{"formula": "NbRuFeIn", "sg": "F-43m, #216", "xc": "r2SCAN", "calculated lowest direct bandgap [eV]": 0.218}
{"formula": "Ba3PbO5", "sg": "P-43m", "xc": "OFR2", "calculated lowest direct bandgap [eV]": 0.707}
{"formula": "KAgTlAlS4", "sg": "I-4, #82", "xc": "HSEsol", "calculated lowest direct bandgap [eV]": 2.475}
{"formula": "XeF2", "sg": "I4/mmm, #139", "case": "under 2 GPa pressure", "xc": "B1WC", "calculated lowest direct bandgap [eV]": 4.215}
{"formula": "KLaTi2O6", "sg": "Amm2, #38", "case": "in the unit cell of KLaZr2O6", "xc": "BLYP", "calculated lowest direct bandgap [eV]": 2.969}
{"formula": "CdSbO2F", "sg": "P2_1/m, #11", "case": "+2% axial strain along [010] at fixed cross-section", "xc": "rev-vdW-DF2", "calculated lowest direct bandgap [eV]": 2.202}
{"formula": "ordered In0.875Ga0.125Se0.5S0.5", "sg": "P3m1, #156", "case": "under 2 GPa pressure", "xc": "r2SCAN+D3(BJ)", "calculated lowest direct bandgap [eV]": 1.006}
{"formula": "ordered W0.5Mo0.5S1.5Se0.5", "case": "2D form, +2% in-plane uniaxial strain perpendicular to the shortest lattice vector, other dimensions fixed", "xc": "HSE06", "calculated lowest direct bandgap [eV]": 2.025, "strain-induced change in total energy [meV per atom]": 5.271, "uniaxial membrane stress (negative in compression) [N/m]": 2.811}
{"formula": "SrGaAlSe4", "sg": "P4/nbm, #125", "xc": "PBEsol", "calculated lowest direct bandgap [eV]": 1.978}
{"formula": "Cd3Be5S4Se4", "sg": "P3m1", "case": "at 8 GPa", "xc": "r2SCAN", "calculated lowest direct bandgap [eV]": 1.029}
{"formula": "CaSnI4", "sg": "C2/m", "xc": "HSE06", "calculated lowest direct bandgap [eV]": 2.921, "hole effective mass (harmonic mean over directions) [mₑ]": 0.602}
{"formula": "Cd4Mg3S2Se5", "sg": "R3m", "case": "+2.4% biaxial strain in the (11-20) plane, other dimensions held", "xc": "HSE06", "calculated lowest direct bandgap [eV]": 1.118, "strain-induced change in total energy [meV per atom]": 11.28, "direction-averaged in-plane stress σ_ip (positive for tension) [GPa]": 3.606}
{"formula": "CaPb2Te3", "sg": "Immm, #71", "case": "under uniaxial strain of -1% in the [010] direction", "xc": "TASK", "calculated lowest direct bandgap [eV]": 2.259}
{"formula": "ordered Na0.5Li0.5NbTe2", "sg": "P-3m1, #164", "case": "in the unit cell of NaLiNb2Se4", "xc": "DD-r2SCANH", "calculated lowest direct bandgap [eV]": 1.623}
{"formula": "Ba3CaAg4Se2Te2F4", "sg": "I4mm", "case": "+1.6% biaxial strain in the (001) plane", "xc": "r2SCAN0", "calculated lowest direct bandgap [eV]": 2.855}
{"formula": "BaPbZr2O6", "sg": "Amm2, #38", "case": "in the unit cell of BaPbTi2O6", "xc": "PBEsol+U", "calculated lowest direct bandgap [eV]": 3.207}
{"formula": "Ba3AlO4F", "sg": "I4/mcm", "xc": "r2SCANh", "calculated lowest direct bandgap [eV]": 5.317}
{"formula": "n-butane (C4H10)", "case": "ε_biax = -2.4% in the (001) plane", "xc": "SCAN0", "calculated lowest direct bandgap [eV]": 9.547}
{"formula": "KC2N2I", "sg": "C2/m", "case": "+2% uniaxial strain along [010]", "xc": "PBEsol", "calculated lowest direct bandgap [eV]": 4.623}
{"formula": "SnCdS2", "sg": "P-3m1, #164", "xc": "MVS", "calculated lowest direct bandgap [eV]": 1.143}
{"formula": "GaScO3", "sg": "R3m", "xc": "HSE06", "calculated lowest direct bandgap [eV]": 3.699}
{"formula": "ordered CdS0.25Te0.75", "sg": "P3m1, #156", "xc": "HSE06", "calculated lowest direct bandgap [eV]": 1.140}
{"formula": "CdS", "sg": "R3m, #160", "case": "under 1.5 GPa pressure", "xc": "r2SCAN", "calculated lowest direct bandgap [eV]": 1.656, "experiment": "CdS (wurtzite, P63mc) at ambient pressure: band gap = 2.42 eV (at Γ)"}
{"formula": "W2Mo2STe7", "sg": "P3m1", "xc": "HSE06", "calculated lowest direct bandgap [eV]": 0.663}